HSE06, as a correction to r2SCAN+rVV10 gives the (100) surface of Bi2Ti3O9 (Ima2) (remark: from the mean of two faces 1.1 eV apart) an IP (HSE06) of 6.06 eV and a HSE06 electron affinity of the most stable surface of 2.41 eV.
HSE06, as a correction to r2SCAN gives monoclinic ZrMgSm2O6 (11-2) (P21/c, no. 14) (against: GaAs) (remark: 4f levels left out) an IP (HSE06) of 7.63 eV and an electron affinity χ calculated with HSE06 of 1.58 eV.
HSE06, as a correction to r2SCAN+U+rVV10 predicts that columbite-type V2NiO6 (010) has an IP (HSE06) of 8.75 eV and a HSE06 electron affinity of the most stable surface of 5.73 eV.
HSE06, with the vacuum from r2SCAN+rVV10 predicts that the (0001) surface of HgScIO6 (P312) has an IP (HSE06) of 8.37 eV and an electron affinity χ calculated with HSE06 of 5.99 eV.
HSE06, as a correction to r2SCAN predicts that the (121) surface of Cs4TlPb2BiF12 (P-1) has an IP (HSE06) of 5.65 eV and an electron affinity χ calculated with HSE06 of 1.71 eV.
HSE06, as a correction to r2SCAN+rVV10 predicts that monoclinic CaHg2Cd2O5HCl (100) (C2/m, no. 12) has an IP (HSE06) of 7.44 eV and a HSE06 electron affinity of the most stable surface of 4.18 eV.
HSE06, as a correction to r2SCAN+U+rVV10 gives the (0001) surface of Ni5Mo2TeO14 (R3) an IP (HSE06) of 9.08 eV and a HSE06 electron affinity of the most stable surface of 5.48 eV.
HSE06, as a correction to r2SCAN+rVV10 gives orthorhombic TiBiNaO4 (100) (Pbcm, no. 57) an IP (HSE06) of 5.45 eV and an electron affinity χ calculated with HSE06 of 1.90 eV.
HSE06, as a correction to r2SCAN+rVV10 predicts that trigonal ThBi4O12 (0001) (P-31m, no. 162) has an IP (HSE06) of 10.03 eV and a HSE06 electron affinity of the most stable surface of 7.45 eV.
HSE06, as a correction to r2SCAN+rVV10 predicts that orthorhombic ZnMg2Rb3As3 (001) (Cmme, no. 67) has an IP (HSE06) of 1.67 eV and a HSE06 electron affinity of the most stable surface of -0.13 eV.
HSE06, as a correction to r2SCAN+rVV10 gives orthorhombic GaNH2F2 (011) (P212121, no. 19) (against: InP) (remark: about 0.4 eV less on a face of like energy) an IP (HSE06) of 10.00 eV and an electron affinity χ calculated with HSE06 of 4.16 eV.
HSE06, as a correction to r2SCAN+rVV10 gives the (0001) surface of BiSbO3(SeO4) (P-3) an IP (HSE06) of 10.18 eV and a HSE06 electron affinity of the most stable surface of 6.30 eV.